First-principles data

nickel disilicide (Fm3̄m), interstitial O (Oᵢ), O at its preferred site, with 2 Si and 1 Ni in its coordination shell | DFT-r2SCAN | Bader charge on O: -1.62 e | V_Bader(O): 10.8 Å3
zircon-type hafnium silicate, interstitial N (Nᵢ) | DFT-HSE06 (remark: a lower state may be missing; this method missed its lab check on levels) | emission FWHM at 300 K for electron capture in charge state 0: 0.90 eV
one Au atom adsorbed on the Rh(111) slab with an applied equibiaxial tensile strain of 3% | RPBE (remark: the same calculation in r2SCAN+rVV10 missed its lab check on metal adatoms) | Ead, free-atom reference (negative for exothermic adsorption): -2.503 eV
beta-gallium oxide, Fe–Sn defect pair (Fe_{Ga}–Sn_{Ga}), charge +1, spin 5/2, on the Ga site with 6 O at a mean 2.00 Å and the Ga site with 6 O at a mean 2.00 Å, about C1 symmetry, nucleus: Sn with 6 O at 2.01 to 2.10 Å, part of the defect, 3.19 Å from the atom with the most spin | PBEsol on HSE06 geometries | spin density integrated over the atom's Voronoi cell: 0.001 electrons
amorphous In-Ga-Zn oxide (In:Ga:Zn = 3:2:1), Ga atom (bonded to 4 O; 3.33 Å from the defect) at interstitial H (charge +1; as a hydroxyl; nearest metals In at 2.5 Å, In at 2.5 Å, In at 2.6 Å, In at 3.1 Å and Ga at 3.3 Å) | DFT-r2SCAN (remark: not checked against measurements; a learned potential made the glass; without the cell's charged background, about 0.2 eV higher per unit of positive charge; with the core hole its sign may differ) | Ga 1s XPS binding energy shift (initial-state approximation) referenced to the mean of all Ga sites in the defect-free film: 0.00 eV | initial-state contribution to the Ga 1s binding energy shift, referenced to the same atom with no defect present: 0.04 eV
monoclinic hafnium oxide, Si–Sr defect pair (Si_{Hf}–Sr_{Hf}), defect charge -1, electron spin 1/2, point symmetry ~C1 | DD-PBE0 on HSE06 geometries (remark: this charge is never the stable one) | spin population summed over all Hf atoms: -0.02 electrons | spin population summed over all O atoms: 1.02 electrons | spin population summed over all Si atoms: 0.00 electrons | spin population summed over all Sr atoms: 0.01 electrons
reaction H2* → 2 H* on Al-terminated Al3Ta(110) precovered with 21.5 H per nm², in-plane cell area 1.4 nm² | harmonic transition-state theory on rev-vdW-DF2 (remark: this method missed its lab check on clean surfaces' barriers; the layer rearranges into a higher form than its reference, and a lower one may exist; the barrier may be too high, as the path starts above the reactants' lowest state; the layer is metastable; the products may have a lower form, or attract) | log10 of the reverse reaction rate per site in s⁻¹ at unit coverages and 300 °C: 7.6
interstitial Ni in amorphous Al₃O₃N, in charge state +2, EF = (E_VBM + E_CBM)/2, averaged over the most favourable site per cell | r2SCAN+rVV10 on r2SCAN geometries (remark: not checked against measurements; a learned potential made the glass; the glass settled further in some cells) | solution energy with respect to elemental bulk Ni: 2.23 eV | solution energy relative to an isolated Ni atom: -2.62 eV
amorphous SiO₂ surface with F at an areal density of 4.1 atoms/nm², C atom (bonded to 3 H and N; one of 4 alike) of intact adsorbed Mo(NtBu)2(NMe2)2, adsorbate coverage of 0.69 per nm² | r2SCAN ΔSCF on r2SCAN+rVV10 geometries (remark: not checked against measurements; one small patch, and a learned potential made the glass; the surface is metastable, as it has a lower form) | C 1s ΔEB vs. gas-phase Mo(NtBu)2(NMe2)2 C bonded to 3 H and N: 0.51 eV | initial-state part of the C 1s shift (relative to C bonded to 3 H and N in gaseous Mo(NtBu)2(NMe2)2): 1.16 eV | final-state (screening) part of the C 1s shift (relative to C bonded to 3 H and N in gaseous Mo(NtBu)2(NMe2)2): -0.65 eV
bixbyite indium oxide, Te at the O position (Te_{O}), overall spin moment 1 μB when the defect charge is +3, 0 μB when it is +2, metastable arrangement when it is +3 | DD-r2SCAN (remark: it has rearranged away from the named sites; one charge is never the lowest (negative U); one vibration describes it poorly; such barriers missed their lab check, and real ones can be far lower) | classical activation energy for electron capture at charge +3, from the CC diagram: 0.66 eV | Marcus-theory energy barrier to electron capture, initial charge +3: 0.39 eV
a-InGaZnO (In:Ga:Zn = 2:3:1), In atom (neighbours O at 2.12, 2.15, 2.15 and 2.30 Å; H at 1.82 Å; nearest metal Zn at 3.04 Å; 1.82 Å from the defect) at interstitial H (charge -1; as H on metal; nearest metals In at 1.8 Å, Ga at 1.9 Å, In at 2.5 Å, Zn at 2.6 Å and In at 3.2 Å) | LAK ΔSCF on r2SCAN geometries (remark: not checked against measurements; a learned potential made the glass; usually not the lowest form at this charge; without the cell's charged background, about 0.2 eV higher per unit of positive charge) | EB(In 3d) − ⟨EB(In 3d, defect-free film)⟩: 0.66 eV
interstitial Al in amorphous Ge₂As₃Se₅, in charge state +3, EF = (E_VBM + E_CBM)/2, averaged over the most favourable site per cell | PBEsol on r2SCAN geometries (remark: not checked against measurements; a learned potential made the glass; the guest binds to a flaw of the glass in some cells) | solution energy with respect to elemental bulk Al: 0.42 eV | solution energy relative to an isolated Al atom: -3.39 eV